Computed values

crystal & symmetry & method & result \\
\hline
triclinic MnH10As4O16 & No. 2 & r2SCAN+U+rVV10 & highest spin moment in any atom-centred sphere 4.24 μB \\
Ga$_{4}$ZrSc$_{2}$ & Immm, orthorhombic & DFT (r2SCAN) & highest spin moment in any atom-centred sphere 0.18 μB \\
V$_{7}$Ti$_{5}$ & P-3m1, trigonal & DFT (r2SCAN) & highest spin moment in any atom-centred sphere 0.95 μB \\
NpU$_{2}$Rb$_{3}$Te$_{6}$ & C2/m, monoclinic & r2SCAN+rVV10 & highest spin moment in any atom-centred sphere 3.86 μB \\
Ta3Mn8Ga & P3m1 & DFT (r2SCAN) & highest spin moment in any atom-centred sphere 2.69 μB \\
CrPdAgO$_{4}$ & Imma, orthorhombic & r2SCAN+U & highest spin moment in any atom-centred sphere 2.40 μB; energy difference E$_{non}$-AM − E$_{AM}$ between the most stable non-altermagnetic and altermagnetic orders -11 meV per magnetic atom \\
PuYRb$_{2}$Te$_{4}$ & P2/m, monoclinic & r2SCAN+rVV10 & highest spin moment in any atom-centred sphere 4.96 μB \\
VLiRb$_{2}$I$_{6}$ & C2/m, monoclinic & r2SCAN+U+rVV10 & highest spin moment in any atom-centred sphere 2.01 μB \\